Computed values

The reaction O-H* + MoO2Cl2 → O-MoO2Cl* + HCl at a full inhibitor layer of trimethoxy(propyl)silane (bound by Si(nPr)(OMe)3 + H* → SiC5H13O2* + CH4O; 1.6 per nm²) on a-Ta<sub>2</sub>O<sub>5</sub> with an OH site density of 4.7 sites/nm² (10 Pa gas pressure, 1.27 nm² cell) was studied in transition-state theory on r2SCAN+rVV10 (remark: not checked against measurements; one patch of a glass that a learned potential made; the slab has a lower form; with estimated vibrations), where its log10 of the net rate per site in s⁻¹, ignoring competing reactions (250 °C) equals 2.3, its log10 of the net rate per site in s⁻¹, ignoring competing reactions (400 °C) equals 1.6 and its log10 of the net rate per site in s⁻¹, ignoring competing reactions (550 °C) equals 1.2.
The reaction RuO4 → RuO3* + O* at a full inhibitor layer of 2,2,6,6-tetramethyl-3,5-heptanedione (enol) (bound by Hthd → C11H19O2* + ½ H2; 1.9 per nm²) on clean Ru(0001) (10 Pa gas pressure, 1.57 nm² cell) was studied in transition-state theory on optB88-vdW//r2SCAN+rVV10 (remark: not checked against measurements; from a constrained structure, not a true saddle; other bonds change too; the adsorbed precursor is ionized, so this holds only at about one per cell; the inhibitors move aside, over an unknown barrier; the top may be a constrained point on the way into the layer; with estimated vibrations), where its log10 of the net rate per site in s⁻¹, ignoring competing reactions (150 °C) equals 4.3, its log10 of the net rate per site in s⁻¹, ignoring competing reactions (250 °C) equals 4.3 and its log10 of the net rate per site in s⁻¹, ignoring competing reactions (350 °C) equals 4.2.
The reaction O-H* + Ta(NtBu)(NMe2)3 → O-Ta(NtBu)(NMe2)2* + HNMe2 (Ta(NtBu)(NMe2)3 = (tert-butylimido)tris(dimethylamido)tantalum) on a-SiO<sub>2</sub> with an OH site density of 4.1 sites/nm² (10 Pa gas pressure, 1.45 nm² cell) was studied in transition-state theory on ωB97M-V//r2SCAN+rVV10 (remark: r2SCAN+rVV10 missed its lab check on sticking probabilities; a lower path may exist; one patch of a glass that a learned potential made; the saddle may be that of another motion; the slab has a lower form), where its log10 of the net rate per site in s⁻¹, ignoring competing reactions (150 °C) equals 4.1, its log10 of the net rate per site in s⁻¹, ignoring competing reactions (250 °C) equals 4.1, its log10 of the net rate per site in s⁻¹, ignoring competing reactions (350 °C) equals 4.0 and its log10 of the net rate per site in s⁻¹, ignoring competing reactions (450 °C) equals 3.5.
Within transition-state theory on HSE06-D3(BJ)//r2SCAN+rVV10, the reaction O-H* + SiMe3(OMe) → O-SiMe3* + MeOH (SiMe3(OMe) = methoxytrimethylsilane) on a-HfO<sub>2</sub> with an OH site density of 6.7 sites/nm² (10 Pa gas pressure, 1.19 nm² cell) (remark: r2SCAN+rVV10 missed its lab check on sticking probabilities; one patch of a glass that a learned potential made) is found to have a log10 of the net rate per site in s⁻¹, ignoring competing reactions (150 °C) of -1.6, a log10 of the net rate per site in s⁻¹, ignoring competing reactions (250 °C) of -1.1, a log10 of the net rate per site in s⁻¹, ignoring competing reactions (350 °C) of -1.4 and a log10 of the net rate per site in s⁻¹, ignoring competing reactions (450 °C) of -1.6.
Within transition-state theory on r2SCAN+rVV10, the reaction O-[C3H9Si]* + MoCl5 → O-MoCl4* + [C3H9Si]Cl at a full inhibitor layer of (dimethylamino)trimethylsilane (bound by SiMe3(NMe2) + H* → SiC3H9* + C2H7N; 2.5 per nm²), less one molecule per cell, on NH<sub>2</sub>/OH/NH-terminated amorphous Si<sub>2</sub>N<sub>2</sub>O (1.7, 3.4 and 3.4 groups/nm², respectively) (10 Pa gas pressure, 1.18 nm² cell) (remark: not checked against measurements; its edge-sharing tetrahedra may be unusually reactive; one patch of a glass that a learned potential made; the slab has a lower form; with estimated vibrations) is found to have a log10 of the net rate per site in s⁻¹, ignoring competing reactions (250 °C) of -18.3, a log10 of the net rate per site in s⁻¹, ignoring competing reactions (400 °C) of -15.0 and a log10 of the net rate per site in s⁻¹, ignoring competing reactions (550 °C) of -12.8.
Within transition-state theory on ωB97M-V//r2SCAN+rVV10, the reaction Ru(tmm)(CO)3 → Ru(tmm)(CO)2* + CO (Ru(tmm)(CO)3 = tricarbonyl(trimethylenemethane)ruthenium) at a full inhibitor layer of 3-hexyne (bound by hexyne + H* → C6H11*; 2.7 per nm²), less one molecule per cell, on a-TiO<sub>2</sub> with an OH site density of 4.1 sites/nm² (10 Pa gas pressure, 1.46 nm² cell) (remark: not checked against measurements; an unconfirmed saddle; one patch of a glass that a learned potential made; the separated products may be too high; with estimated vibrations) is found to have a log10 of the net rate per site in s⁻¹, ignoring competing reactions (150 °C) of -11.3, a log10 of the net rate per site in s⁻¹, ignoring competing reactions (250 °C) of -9.4 and a log10 of the net rate per site in s⁻¹, ignoring competing reactions (350 °C) of -8.0.
The reaction [C7H5O2]* + HfCl4 → Cl* + [C7H5O2]HfCl3 at a full inhibitor layer of benzoic acid (bound by PhCOOH + NH2* → C7H5O2* + NH3; 4.3 per nm²), less one molecule per cell, on amorphous Si<sub>3</sub>N<sub>4</sub> with surface densities of 4.3 NH<sub>2</sub> and 4.3 NH per nm² (10 Pa gas pressure, 1.16 nm² cell) was studied in transition-state theory on rev-vdW-DF2//r2SCAN+rVV10 (remark: not checked against measurements; its edge-sharing tetrahedra may be unusually reactive; one patch of a glass that a learned potential made; the slab has a lower form; with estimated vibrations), where its log10 of the net rate per site in s⁻¹, ignoring competing reactions (150 °C) equals -18.8, its log10 of the net rate per site in s⁻¹, ignoring competing reactions (250 °C) equals -15.6 and its log10 of the net rate per site in s⁻¹, ignoring competing reactions (350 °C) equals -13.4.
Within transition-state theory on r2SCAN+rVV10, the reaction aniline → NHPh* + H* (by N-H scission) on Co(0001) precovered with one monolayer of H in threefold fcc hollows (10 Pa gas pressure, 0.84 nm² cell) (remark: this method missed its lab check on sticking probabilities; assumes that the H is carried off) is found to have a log10 of the net rate per site in s⁻¹, ignoring competing reactions (150 °C) of -15.6, a log10 of the net rate per site in s⁻¹, ignoring competing reactions (250 °C) of -12.7, a log10 of the net rate per site in s⁻¹, ignoring competing reactions (350 °C) of -10.7 and a log10 of the net rate per site in s⁻¹, ignoring competing reactions (450 °C) of -9.2.
Within transition-state theory on rev-vdW-DF2//r2SCAN+rVV10, the reaction [C4H9O3P]H* + Mo(NtBu)2(NMe2)2 → [C4H9O3P]Mo(NtBu)2(NMe2)* + HNMe2 (Mo(NtBu)2(NMe2)2 = bis(tert-butylimido)bis(dimethylamido)molybdenum) at a full inhibitor layer of butylphosphonic acid (bound by BuPO3H2 + OH* → PC4H10O3* + H2O; 5.4 per nm²) on amorphous Al2O3 with 7.2 OH per nm² (1.11 nm² cell, gas at 10 Pa) (remark: not checked against measurements; a chelated product may be lower; crowded by its periodic images; one patch of a glass that a learned potential made; the reference layer relaxed to a lower form; the slab has a lower form; with estimated vibrations) is found to have a log10 of the net rate per site in s⁻¹, ignoring competing reactions (150 °C) of -9.3, a log10 of the net rate per site in s⁻¹, ignoring competing reactions (250 °C) of -8.2 and a log10 of the net rate per site in s⁻¹, ignoring competing reactions (350 °C) of -7.4.
The reaction Mo(CO)6 → Mo(CO)5* + CO* at a full inhibitor layer of acetylacetone (enol) (bound by Hacac → C5H7O2* + ½ H2; 3.3 per nm²) on clean Mo(110) (10 Pa gas pressure, 1.54 nm² cell) was studied in transition-state theory on rev-vdW-DF2//r2SCAN+rVV10 (remark: not checked against measurements; a by-product's leaving isn't counted; from a constrained structure, not a true saddle; the product can fall back, so it assumes a further step that takes 1 s; with estimated vibrations), where its log10 of the net rate per site in s⁻¹, ignoring competing reactions (150 °C) equals -23.0, its log10 of the net rate per site in s⁻¹, ignoring competing reactions (250 °C) equals -21.5 and its log10 of the net rate per site in s⁻¹, ignoring competing reactions (350 °C) equals -20.5.
Within transition-state theory on rev-vdW-DF2//r2SCAN+rVV10, the reaction HfCp(NMe2)3 → Hf(C5H5)(NMe2)2* + NMe2* (HfCp(NMe2)3 = (cyclopentadienyl)tris(dimethylamido)hafnium) at a full inhibitor layer of 1-octanethiol (bound by OctSH → C8H17S* + ½ H2; 6.1 per nm²) on clean Cu(111) (10 Pa gas pressure, 1.48 nm² cell) (remark: not checked against measurements; a surface atom is drawn up, over an unknown barrier; from a constrained structure, not a true saddle; its electronic state is in doubt; the final products' energy is unknown; with estimated vibrations) is found to have a log10 of the net rate per site in s⁻¹, ignoring competing reactions (150 °C) of -52.7, a log10 of the net rate per site in s⁻¹, ignoring competing reactions (250 °C) of -43.7 and a log10 of the net rate per site in s⁻¹, ignoring competing reactions (350 °C) of -37.5.
The reaction [C6H5N]H* + MoO2Cl2 → [C6H5N]MoO2Cl* + HCl at a full inhibitor layer of aniline (bound by aniline + OH* → C6H6N* + H2O; 2.7 per nm²), less one molecule per cell, on amorphous MoO<sub>3</sub> with 4.1 OH/nm² (model of the native oxide on Mo) (10 Pa gas pressure, 1.46 nm² cell) was studied in transition-state theory on optB88-vdW//r2SCAN+rVV10 (remark: not checked against measurements; a structure isn't fully relaxed; from a constrained structure, not a true saddle; one patch of a glass that a learned potential made; with estimated vibrations), where its log10 of the net rate per site in s⁻¹, ignoring competing reactions (250 °C) equals -4.8, its log10 of the net rate per site in s⁻¹, ignoring competing reactions (400 °C) equals -3.8 and its log10 of the net rate per site in s⁻¹, ignoring competing reactions (550 °C) equals -3.1.